Computed values

ordered Al<sub>1.5</sub>Ga<sub>0.5</sub>O<sub>3</sub> in R3, no. 146, Sn-on-Al substitution (Sn<sub>Al</sub>) (site 2 of 3), sublattice concentration 1/12 by PET-OMat-S (machine-learned potential) -> substitution energy 5.71 eV
WCd<sub>2</sub>ZnN<sub>4</sub> in Pc, no. 7 by LDA -> hole mass (harmonic mean over directions) 1.292 m_e